* orthorhombic AlKO₂: DD-r2SCANH theoretical E_g 8.2 eV
* Al₅As₃InP₃ (P3m1): DFT-PBEsol theoretical E_g 0.6 eV
* In₃La₂S₆Y (C2/m), ε_biax = +2.25% in the (010) plane: HSE12 theoretical E_g 2.2 eV
* Be₂HgS₂Te (P3m1): DFT-r2SCAN theoretical E_g 0.0 eV